DFT results

With DFT-PBEsol, we obtain for the (11-20) surface of BiSb3 (space group R3m) (8.7 Å film) an average nearest-neighbour interatomic distance of 2.920 angstrom, a z_max − z_min of the slab's atomic positions of 6.984 angstrom and a shortest interatomic distance d_min of 2.881 angstrom.
With DFT-PBEsol, we obtain for the (110) surface of thortveitite-type In2Ge2O7 (space group C2/m) (5.2 Å film) an average nearest-neighbour interatomic distance of 1.827 angstrom, a z_max − z_min of the slab's atomic positions of 4.425 angstrom and a shortest interatomic distance d_min of 1.754 angstrom.
With DFT-PBEsol, we obtain for orthorhombic dirubidium trisulfide(100) (space group Cmc2₁) (14.7 Å slab) an average nearest-neighbour interatomic distance of 2.548 angstrom, a z_max − z_min of the slab's atomic positions of 14.19 angstrom and a shortest interatomic distance d_min of 2.064 angstrom.
With DFT-PBE, we obtain for the (010) surface of InGaN2 (space group Pmc21) (11.8 Å film) an average nearest-neighbour interatomic distance of 2.003 angstrom, a z_max − z_min of the slab's atomic positions of 9.690 angstrom and a shortest interatomic distance d_min of 1.956 angstrom.
With DFT-PBEsol, we obtain for a (100)-oriented film of germanium(IV) oxide (t ≈ 11 Å, outermost O atoms replaced with Se) an average nearest-neighbour interatomic distance of 1.971 angstrom, a vertical distance between the top and bottom atoms of 12.54 angstrom and a nearest-neighbour distance from a substitution site to the rest of the slab of 2.489 angstrom.
Calculations on marcasite-type nickel diarsenide(100) (4.7 Å slab) with DFT-PBEsol yield an average nearest-neighbour interatomic distance of 2.243 angstrom, a z_max − z_min of the slab's atomic positions of 4.112 angstrom and a shortest interatomic distance d_min of 2.229 angstrom.
With DFT (LDA), we obtain for rhombohedral Ge₃C(112̄0) (space group R3m) (3.6 Å slab) an average nearest-neighbour interatomic distance of 1.999 angstrom, a z_max − z_min of the slab's atomic positions of 2.982 angstrom and a shortest interatomic distance d_min of 1.850 angstrom.
Calculations on rhombohedral MgAl(101̄0) (space group R3̄m) (3.5 Å slab) with DFT-PBEsol yield an average nearest-neighbour interatomic distance of 2.849 angstrom, a z_max − z_min of the slab's atomic positions of 2.634 angstrom and a shortest interatomic distance d_min of 2.823 angstrom.
With DFT-PBE, we obtain for tetragonal VTaC₂(110) (space group P4/mmm) (6.5 Å slab) an average nearest-neighbour interatomic distance of 2.101 angstrom, a z_max − z_min of the slab's atomic positions of 4.501 angstrom and a shortest interatomic distance d_min of 1.985 angstrom.
With DFT-PBEsol, we obtain for the (001) surface of rock-salt TiC (space group Fm-3m) (10.7 Å film) an average nearest-neighbour interatomic distance of 2.112 angstrom, a z_max − z_min of the slab's atomic positions of 8.656 angstrom and a shortest interatomic distance d_min of 2.066 angstrom.
With DFT-PBEsol, we obtain for orthorhombic TiNiSi₂(001) (space group Pmmn) (4.8 Å slab) an average nearest-neighbour interatomic distance of 2.354 angstrom, a z_max − z_min of the slab's atomic positions of 2.677 angstrom and a shortest interatomic distance d_min of 2.306 angstrom.
With DFT-PBEsol, we obtain for orthorhombic Hf₂Ti₂NbN₅(010) (space group Imm2) (4.4 Å slab) an average nearest-neighbour interatomic distance of 2.125 angstrom, a z_max − z_min of the slab's atomic positions of 2.648 angstrom and a shortest interatomic distance d_min of 2.089 angstrom.
With DFT-PBEsol, we obtain for orthorhombic Hf₂Ta₃C₅(010) (space group Immm) (9.0 Å slab) an average nearest-neighbour interatomic distance of 2.166 angstrom, a z_max − z_min of the slab's atomic positions of 6.871 angstrom and a shortest interatomic distance d_min of 2.040 angstrom.
Calculations on a two-dimensional crystal of rhombohedral cadmium dichloride (space group R3̄m) (2-layer slab) with PBE+D3(BJ) yield an average nearest-neighbour interatomic distance of 2.658 angstrom, a vertical distance between the top and bottom atoms of 8.795 angstrom and a mean interlayer d-spacing of 5.888 angstrom.
Calculations on the (100) surface of MnP-type PdSi (space group Pnma) (5.5 Å film) with DFT-PBEsol yield an average nearest-neighbour interatomic distance of 2.393 angstrom, a z_max − z_min of the slab's atomic positions of 4.426 angstrom and a shortest interatomic distance d_min of 2.392 angstrom.
Calculations on a two-dimensional crystal of monoclinic In₄TeSeS₂ (space group Cm) (3-layer slab) with PBE+D3(BJ) yield an average nearest-neighbour interatomic distance of 2.596 angstrom, a vertical distance between the top and bottom atoms of 22.44 angstrom and a mean interlayer d-spacing of 8.404 angstrom.
With rev-vdW-DF2, we obtain for a sheet of MoSeTe (space group P63mc) (3 layers) an average nearest-neighbour interatomic distance of 2.612 angstrom, a vertical distance between the top and bottom atoms of 17.13 angstrom and a mean interlayer d-spacing of 6.817 angstrom.
Calculations on δ-tungsten mononitride(112̄0) (8.6 Å slab) with DFT-PBE yield an average nearest-neighbour interatomic distance of 2.137 angstrom, a z_max − z_min of the slab's atomic positions of 7.038 angstrom and a shortest interatomic distance d_min of 2.096 angstrom.
Calculations on orthorhombic Cs₂CuNbSe₄(100) (space group Fddd) (7.2 Å slab) with DFT-PBEsol yield an average nearest-neighbour interatomic distance of 2.650 angstrom, a z_max − z_min of the slab's atomic positions of 6.128 angstrom and a shortest interatomic distance d_min of 2.276 angstrom.
Calculations on a sheet of CdCl2-type CoCl2 (space group R-3m) (2 layers) with r2SCAN+rVV10 yield an average nearest-neighbour interatomic distance of 2.427 angstrom, a vertical distance between the top and bottom atoms of 8.413 angstrom and a mean interlayer d-spacing of 5.753 angstrom.
Calculations on hcp cobalt metal(0001) (10.1 Å slab) with DFT-PBE yield an average nearest-neighbour interatomic distance of 2.440 angstrom, a z_max − z_min of the slab's atomic positions of 7.969 angstrom and a shortest interatomic distance d_min of 2.428 angstrom.
With DFT-PBE, we obtain for monoclinic bismuth antimonide(010) (space group P2₁/m) (11.2 Å slab) an average nearest-neighbour interatomic distance of 2.910 angstrom, a z_max − z_min of the slab's atomic positions of 8.960 angstrom and a shortest interatomic distance d_min of 2.851 angstrom.
Calculations on rhombohedral PbGeCSi(112̄0) (space group R3m) (5.7 Å slab) with DFT-PBEsol yield an average nearest-neighbour interatomic distance of 2.074 angstrom, a z_max − z_min of the slab's atomic positions of 4.662 angstrom and a shortest interatomic distance d_min of 1.761 angstrom.
Calculations on trigonal magnesium germanium nitride(112̄0) (space group P3m1) (9.6 Å slab) with DFT-PBEsol yield an average nearest-neighbour interatomic distance of 1.866 angstrom, a z_max − z_min of the slab's atomic positions of 8.580 angstrom and a shortest interatomic distance d_min of 1.747 angstrom.
With PBE+D3(BJ), we obtain for a two-dimensional crystal of rhombohedral InSbTe₃ (space group R3m) (3-layer slab) an average nearest-neighbour interatomic distance of 2.980 angstrom, a vertical distance between the top and bottom atoms of 26.74 angstrom and a mean interlayer d-spacing of 9.818 angstrom.
With DFT-PBEsol, we obtain for orthorhombic titanium monoaluminide(110) (space group Pmmm) (4.7 Å slab) an average nearest-neighbour interatomic distance of 2.678 angstrom, a z_max − z_min of the slab's atomic positions of 2.567 angstrom and a shortest interatomic distance d_min of 2.622 angstrom.
With PBE+D3(BJ), we obtain for a two-dimensional crystal of rhombohedral BiSbSeTe₂ (space group R3m) (3-layer slab) an average nearest-neighbour interatomic distance of 3.014 angstrom, a vertical distance between the top and bottom atoms of 26.88 angstrom and a mean interlayer d-spacing of 9.871 angstrom.
With DFT-PBE, we obtain for a (111) film of Mg2Sn (about 12 Å thick, with In for the outermost Mg) an average nearest-neighbour interatomic distance of 2.974 angstrom, a vertical distance between the top and bottom atoms of 10.38 angstrom and a nearest-neighbour distance from a substitution site to the rest of the slab of 3.020 angstrom.
With DFT-PBEsol, we obtain for the (001) surface of OsGa3 (space group P42/mnm) (16.9 Å film) an average nearest-neighbour interatomic distance of 2.460 angstrom, a z_max − z_min of the slab's atomic positions of 16.42 angstrom and a shortest interatomic distance d_min of 2.431 angstrom.
Calculations on zinc-blende gallium mononitride(110) (space group F4̄3m) (11.1 Å slab) with DFT-PBEsol yield an average nearest-neighbour interatomic distance of 1.913 angstrom, a z_max − z_min of the slab's atomic positions of 9.625 angstrom and a shortest interatomic distance d_min of 1.844 angstrom.
Calculations on a two-dimensional crystal of rhombohedral Sb₂SeTe₂ (space group R3̄m) (2-layer slab) with PBE+D3(BJ) yield an average nearest-neighbour interatomic distance of 2.950 angstrom, a vertical distance between the top and bottom atoms of 17.23 angstrom and a mean interlayer d-spacing of 10.15 angstrom.
Calculations on trigonal MgCdZn₂S₄(112̄0) (space group P3m1) (9.8 Å slab) with DFT-PBEsol yield an average nearest-neighbour interatomic distance of 2.329 angstrom, a z_max − z_min of the slab's atomic positions of 8.447 angstrom and a shortest interatomic distance d_min of 2.239 angstrom.